First-principles data

At the HSE06 level, Be on Sb's site in stibnite Sb2S3 in Pnma (on the 4c site with 6 S neighbours at a mean 2.84 Å) shows a minimum Be–S interatomic distance in charge state +1 of 2.08 Å, a distance of the Be atom from the lattice site, charge +1 of 0.70 Å, a minimum Be–S interatomic distance in charge state -1 of 2.02 Å and a distance of the Be atom from the lattice site, charge -1 of 1.09 Å.